Calculated properties

With one-shot HSE06 on r2SCAN+rVV10 orbitals and geometries, we obtain for a T-phase (P42/nmc) HfO<sub>2</sub> (101) film with 6 layers of metal ions and vacuum on both sides (bare slab with 1 Ca replacing Hf in the second cation layer and 1 oxygen vacancy per 45 Å² in-plane cell, indices in the 3.6 × 3.6 × 5.2 Å basis) (remark: not checked against measurements; the doped film is only metastable) a solution energy (taking up rock-salt CaO and giving off monoclinic HfO2) of -1.115 eV per Ca.